Within DFT (PBEsol), the band of the bend of GeH bonded to Ge and two Si (2 modes per cell) at the reacting site after the step SiH2Cl2(g) → SiHCl2* + H* (at two bonded surface atoms (bare Ge and bare Ge)) on otherwise H-covered Si(110) (1.3 nm² cell) (remark: not checked against measurements; the product may have lower forms) is found to have an infrared intensity (per cell, field normal to the surface) of 0.4 km/mol.

Within rev-vdW-DF2, the band of the antisymmetric C-H stretch of CH3 bonded to O (2 modes per cell) at the reacting site after the step O-H* + Hf(MeCp)2Me(OMe) → O-Hf(MeCp)2(OMe)* + CH4 on α-cristobalite SiO2(101) with a single-silanol density of 4.9 nm⁻² (simulation cell of 1.6 nm²) (remark: not checked against measurements; the product may have lower forms) is found to have an infrared intensity (per cell, field normal to the surface) of 6.0 km/mol.